DFT results

Bi3SbS3 (P21/m), +1% biaxial strain in the (100) plane; DFT-LDA; electron effective mass 0.15 m_e
ICl$_{3}$ (P-1), at 0.5 GPa; r²SCAN+rVV10; electron effective mass 0.65 m_e
PbGeBr4 (P2/m); SCAN+rVV10; electron effective mass 0.39 m_e
Cu$_{2}$SiS$_{2}$Te (Imm2); GGA-PBEsol; electron effective mass 0.27 m_e